Tc5Si3(321) in I4/mcm
functional: r²SCAN
work function: 4.58 eV

ReZr8(10-10) in R-3
functional: r²SCAN
work function: 4.06 eV

Au2Cu3(103) in I4/mmm
functional: r2SCAN+rVV10
work function: 4.74 eV

TaMgBa2O6(210) in Fm-3m
functional: r2SCAN+rVV10
work function: 5.27 eV